Simulation summary

cubic HoTl (100) grown on rhombohedral KPrO2 (10-14) was studied in r2SCAN+rVV10, where its shortest nearest-neighbour distance across the interface equals 2.12 Å and its interfacial dipole shift equals 3.20 eV.
Within r2SCAN+rVV10, C11b TaNi2 (001) grown on hexagonal AlN (10-10) is found to have a shortest nearest-neighbour distance across the interface of 1.90 Å and an interfacial dipole shift of 0.999 eV.
cubic TaIr3 (110) grown on hexagonal BN (0001) was studied in r2SCAN+rVV10, where its shortest nearest-neighbour distance across the interface equals 2.33 Å and its interfacial dipole shift equals 1.27 eV.
Within r2SCAN+rVV10, Pmc21 AlGaN2(010) [wurtzite (10-10)] on C2/c ZnSiO3(100) is found to have a shortest nearest-neighbour distance across the interface of 1.92 Å.
Within r2SCAN+rVV10, cubic LuPd (100) grown on cubic CaO (100) is found to have a shortest nearest-neighbour distance across the interface of 2.35 Å and an interfacial dipole shift of 3.72 eV.
tetragonal TaAs (103) grown on cubic ZnS (110), fit 2 was studied in r2SCAN+rVV10, where its shortest nearest-neighbour distance across the interface equals 2.44 Å and its interfacial dipole shift equals 0.0327 eV.
Within r2SCAN+rVV10, bct In (101) grown on hexagonal GaN (0001)B, fit 4 is found to have a shortest nearest-neighbour distance across the interface of 2.26 Å.
orthorhombic CrB (010) grown on cubic BeS (110) was studied in r2SCAN+rVV10, where its shortest nearest-neighbour distance across the interface equals 1.96 Å and its interfacial dipole shift equals -0.430 eV.
Within r2SCAN+rVV10, hexagonal Hf3Al3C5 (0001) grown on cubic CaS (100), fit 2 is found to have a shortest nearest-neighbour distance across the interface of 2.50 Å and an interfacial dipole shift of 1.77 eV.
Within r2SCAN+rVV10, face-centered cubic Pt (110) grown on tetragonal Ag2BaGeS4 (100) is found to have a shortest nearest-neighbour distance across the interface of 2.27 Å and an interfacial dipole shift of 0.320 eV.
Within r2SCAN+rVV10, P-6m2 NbN(10-11) on Fddd RuGa2(111) is found to have a shortest nearest-neighbour distance across the interface of 2.04 Å and an interfacial dipole shift of -0.600 eV.
Within r2SCAN+rVV10, α-CaF2 (111) grown on cubic Si (111), fit 3 is found to have a shortest nearest-neighbour distance across the interface of 1.75 Å.